First-principles data

crystal, space group, system, method, remark, result
monoclinic Al₁₈Ni₉Mn₈Sb, C2/m, -, DFT-r2SCAN, the magnetic order is undecided, net magnetic moment 0.67 μB per atom
trigonal ZrBaTeO₆, P3̄1c, -, DFT-HSE06, -, calculated band gap 4.62 eV
tetragonal Co₅TiSc₄, P4/mmm, -, "r2SCAN (on a learned potential's structures, which DFT didn't relax again where its forces were small, with any size correction from that potential's own relaxations)", -, migration barrier for interstitial H in all three directions 0.949 eV
monoclinic PtNi₆Hf₂, C2/m, "(1 3 0) facet, no spin", DFT-r2SCAN, -, work function 4.45 eV
Y2Cu2Pb, Cmmm, -, DFT-r2SCAN, -, net magnetic moment 0.00 μB per atom
monoclinic BiSnCdAs, Cc, -, r2SCAN+rVV10, -, shear modulus 19 GPa; Young's modulus 49 GPa
orthorhombic Ti₂ZrS, Cmcm, "(1 3 0) facet, sites: 1", "RPA, on RPBE's structures", -, adsorption energy of OH in the RPA -2.47 eV
trigonal Al₇Mg₂, P3̄1m, (21̄1̄1) facet, DFT-r2SCAN, -, surface energy 0.76 J/m²